Simulation summary

Nb3MgS6 [No. 182] by r2SCAN → distance between the nearest niobium and sulfur atoms 2.47 Å, distance between the nearest magnesium and sulfur atoms 2.56 Å
SeI3 [No. 12] by r2SCAN+rVV10 → first-neighbor distance r(Se–Se) 2.39 Å, distance between the nearest selenium and iodine atoms 2.70 Å, first-neighbor distance r(I–I) 3.01 Å
PuNa2Rb3F9 [No. 164] by r2SCAN+U → distance between the nearest plutonium and fluorine atoms 2.16 Å, distance between the nearest sodium and fluorine atoms 2.20 Å, distance between the nearest rubidium and fluorine atoms 2.69 Å
quasi-skutterudite Sn13Rh4Sr3 [No. 223] by r2SCAN → distance between the nearest rhodium and tin atoms 2.69 Å, first-neighbor distance r(Sn–Sn) 3.03 Å, distance between the nearest strontium and tin atoms 3.45 Å
IrTe7Cl7 [No. 2] by r2SCAN+rVV10 → distance between the nearest tellurium and chlorine atoms 2.37 Å, distance between the nearest iridium and tellurium atoms 2.62 Å, first-neighbor distance r(Te–Te) 2.79 Å
Ga2In4Ba [No. 65] by r2SCAN → first-neighbor distance r(Ga–Ga) 2.61 Å, distance between the nearest indium and gallium atoms 2.84 Å, distance between the nearest barium and gallium atoms 3.72 Å
V5Ge3 [No. 193] by r2SCAN → distance between the nearest vanadium and germanium atoms 2.49 Å, first-neighbor distance r(V–V) 2.49 Å
InTi3CN [No. 164] by r2SCAN → distance between the nearest titanium and nitrogen atoms 2.06 Å, distance between the nearest titanium and carbon atoms 2.07 Å, distance between the nearest titanium and indium atoms 2.99 Å
La8As3TeSe4 [No. 166] by r2SCAN+rVV10 → distance between the nearest lanthanum and selenium atoms 2.99 Å, distance between the nearest lanthanum and arsenic atoms 3.04 Å, distance between the nearest lanthanum and tellurium atoms 3.18 Å
TiTa3Se6 [P6322] by r2SCAN → distance between the nearest titanium and selenium atoms 2.59 Å, distance between the nearest tantalum and selenium atoms 2.60 Å
ReYbSi2O7 [No. 5] by r2SCAN → distance between the nearest silicon and oxygen atoms 1.62 Å, distance between the nearest rhenium and oxygen atoms 2.02 Å, distance between the nearest ytterbium and oxygen atoms 2.23 Å
C15H24Cl2FeN24O8 [No. 146] by r2SCAN+rVV10 → distance between the nearest carbon and hydrogen atoms 1.08 Å, first-neighbor distance r(N–N) 1.31 Å, distance between the nearest carbon and nitrogen atoms 1.32 Å, distance between the nearest oxygen and chlorine atoms 1.44 Å, distance between the nearest iron and nitrogen atoms 1.95 Å